Simulation summary

formula	symmetry	case	functional	remark	substitutional energy [eV]
TiAuAl	No. 216	Pb atom occupying an Al lattice site (PbAl), 1/8 substitution	hybrid DFT (HSE06)	doubtful: it includes the strain energy of another functional's geometry	1.63
TaWMo₃	No. 107	vanadium atom occupying a W lattice site, 1/5 substitution	hybrid DFT (HSE06)	-	-0.28